Q: What does MACE-MPA-0 (machine-learned potential) give for AgPtCu6 (P-6m2)?
A: The G$_H$ is 41.88 GPa, the Hill Young's modulus E$_H$ is 114.0 GPa, the c$_{11}$ is 201.2 GPa, the c$_{12}$ is 122.8 GPa, the c$_{13}$ is 89.37 GPa and the c$_{33}$ is 227.3 GPa.

Q: What does r2SCAN meta-GGA give for Ta$_3$MoVC$_5$ (R3m, No. 160)?
A: The D(E) averaged from about 0.2 eV below to about 0.2 eV above E$_F$ is 0.432 states/eV per atom.

Q: What does DFT (PBE) give for Pb$_4$SnTe$_5$ (R-3m, No. 166)?
A: The calculated direct band gap is 0.535 eV.
Experiment gives Pb0.8Sn0.2Te (alloy, Fm-3m) a band gap of 0.21 eV (300 K, p-type, electrolyte contact, near-surface region, capacitance-voltage extrapolation).

Task: estimate the DFT (PBE) result for Ni$_3$Cd$_2$Ga (P4/mmm, No. 123).
Answer: c$_{33}$ 144.8 GPa, c$_{44}$ 73.71 GPa, ν (Hill average) 0.344, longitudinal wave speed c$_L$ in a polycrystal 4.425 km/s, v$_t$ (polycrystal) 2.159 km/s and Debye temperature derived from elastic moduli 296.9 K

Q: What does LDA (VWN) give for a sheet of MoTe$_2$?
A: The calculated E$_g$ is 1.20 eV.

Task: estimate the r2SCAN meta-GGA result for Na$_5$MnF$_8$ (C2/m, No. 12).
Answer: magnetic moment per atom 0.00 μ_B/atom

Q: What does PBE+U give for tavorite-type VPO$_4$F?
A: The magnetic moment per atom is 0.14 μ_B/atom.

Task: estimate the DFT (PBE) result for zinc-blende BN (-2% biaxial strain parallel to (001)).
Answer: energy relative to the unstrained structure 13.71 meV atom⁻¹ and half-trace of the in-plane stress tensor (compression negative) -18.84 GPa

Task: estimate the PET-OMat-S (machine-learned potential) result for tetragonal SrSnO3 (I4/mcm) (+0.75% uniaxial strain along [001]).
Answer: energy relative to the unstrained structure 0.508 meV atom⁻¹ and uniaxial stress (tension positive) 1.570 GPa

Q: What does PET-OMAD-S (machine-learned potential) give for AgPd$_2$Sn (F-43m, No. 216)?
A: The E$_f$ is -0.29 eV atom⁻¹.

Q: What does DFT (PBE) give for NbTi$_3$O$_8$ (C2/m, No. 12) (-0.75% biaxial strain parallel to (001))?
A: The a is 9.342 angstrom, the lattice parameter b is 5.941 angstrom, the unit-cell edge length c is 4.748 angstrom, the crystal density is 4.593 g/cc, the mean nearest-neighbour (NN) spacing is 1.979 angstrom and the smallest first-neighbour distance of niobium is 1.995 angstrom.

Task: estimate the SevenNet-l3i5 (machine-learned potential) result for GeSnSi4N8 (P1) (-2.4% uniaxial strain along [100]).
Answer: mean atomic volume 10.9 Å^3/atom

Q: What does DFT (PBE) give for NaMgSb (P4/nmm, No. 129) (remark: doubtful)?
A: The static relative permittivity is 17.7.

Task: estimate the DFT-LDA result for Mg3Zn5O8 (Pm) (+2% uniaxial strain along [001], other dimensions held).
Answer: mean nearest-neighbour (NN) spacing 1.961 angstrom, smallest first-neighbour distance of oxygen 1.951 angstrom and first-shell O bond distance (max.) 1.984 angstrom

Q: What does DFT (PBEsol) give for GdPd3 (Pm-3m) (-0.8% biaxial strain in the (110) plane)?
A: The mean Fermi velocity ⟨v$_F$⟩ is 4.681 10⁵ m/s, the largest single-site spin moment (m$_{max}$) is 6.804 Bohr magnetons, the energy relative to the unstrained structure is 1.736 meV atom⁻¹ and the half-trace of the in-plane stress tensor (compression negative) is -1.961 GPa.

Q: What does PET-OMat-S (machine-learned potential) give for Sn$_2$CSi$_5$ (Cmm2, No. 35) (under uniaxial strain of -2.25% in the [010] direction)?
A: The mean atomic volume is 20.5 Å^3/atom.